Calculated properties

At the rev-vdW-DF2 level, 1T-ZrS2 in P-3m1 shows a directionally averaged lattice thermal conductivity κL at 300 K of 12.09 W/mK, an in-plane (⊥ c) lattice thermal conductivity at 300 K of 16.24 W/mK, a κph ∥ c at 300 K of 3.768 W/mK and a mean κ_lat of the monoisotopic crystal at T = 300 K of 12.28 W/mK. Measurements on ZrS2 (P-3m1) find a thermal conductivity of 2.22 W/(m K). At the PBEsol level, Zn3Cd2MgS6 in P3m1 shows a B0 of 67 GPa. At the PBEsol level, Y3In2Sc2N7 in R3m (remark: doubtful) shows a total (electronic + ionic) dielectric constant of 50.7. According to GW (G₀W₀@HSE06), Zn3CaS2Se2 in R3m has a theoretical band gap of 2.77 eV. According to TASK, Y2SSe2 in Immm (constrained to the Sc2SSe2 lattice) has a theoretical smallest valence-to-conduction band gap at the same k-point of 1.878 eV. According to HSE06, AlAu6Zr in P4/mmm has a near-Fermi-level density of states (DOS, window half-width ≈ 0.2 eV) of 0.407 states/eV per atom. According to HSE06, FeK2GeTe4 in I-42m (under uniaxial strain of +0.5% in the [001] direction) has a V/N of 33.4 Å3/atom. At the PBEsol level, ordered BeSe0.5Te0.5 in I-42d (+0.75% (100) biaxial strain) shows a V/N of 19.5 Å3/atom. According to MACE-MPA-0 (machine-learned potential), NbHf3CN3 in Amm2 has a B0 of 276 GPa. At the HSE06 level, RhMoHfTa in P4mm (constrained to the TaNbMoRh lattice) shows a near-Fermi-level density of states (DOS, window half-width ≈ 0.2 eV) of 0.347 states/eV per atom. At the r²SCAN+rVV10 level, ordered PbSe0.8Te0.2 in C2/m (under uniaxial strain of -0.75% in the [001] direction) shows a theoretical band gap of 0.66 eV. At the HSE06 level, YLa3C8 in Immm shows a V/N of 16.2 Å3/atom. At the HISS level, Pb2AlDyMg in P3m1 shows a total magnetic moment per atom of 0.86 μ_B/atom. At the PBEsol level, SnNiPtSc in F-43m shows a near-Fermi-level density of states (DOS, window half-width ≈ 0.2 eV) of 0.584 states/eV per atom, an average Fermi velocity of 4.554 10⁵ m/s, a Hill shear modulus of 29.07 GPa, a Hill-averaged Young's modulus of 82.04 GPa, an elastic modulus C11 of 163.9 GPa and an elastic modulus C12 of 148.8 GPa. At the vdW-DF3-opt1 level, zinc-blende ZnS shows a theoretical smallest valence-to-conduction band gap at the same k-point of 2.011 eV. Measurements on ZnS (F-43m) find a band gap of 3.54 eV (sphalerite, 298 K). According to LDA, YGaN2 in I-42d has a V/N of 12.8 Å3/atom. At the LDA+SOC level, AlBa in I4/mmm shows a theoretical band gap of 0.00 eV. According to optB88-vdW, Ag2Te2Se in C2/m has a V/N of 27.7 Å3/atom. According to r2SCAN, Pd2La2PSbO2 in P4mm has a near-Fermi-level density of states (DOS, window half-width ≈ 0.2 eV) of 0.412 states/eV per atom, a Hill shear modulus of 35.92 GPa, a Hill-averaged Young's modulus of 94.44 GPa, an elastic modulus C11 of 157.1 GPa, an elastic modulus C12 of 58.76 GPa and an elastic modulus C13 of 67.66 GPa. At the r2SCAN level, BiInSe4 in P2/c shows a V/N of 30.8 Å3/atom. According to r2SCAN, W in Pm-3n (under uniaxial strain of -0.5% in the [110] direction) (remark: without LO-TO splitting) has a highest optical phonon frequency at Γ of 251 cm-1. At the HSE06 level, BeRbK3As2 in R3m shows a theoretical band gap of 1.53 eV. According to HSE06, Ag2SiSe3 in Imm2 has a theoretical smallest valence-to-conduction band gap at the same k-point of 0.690 eV. At the r2SCAN level, V2ZrScP2 in I4mm shows a V/N of 15.3 Å3/atom.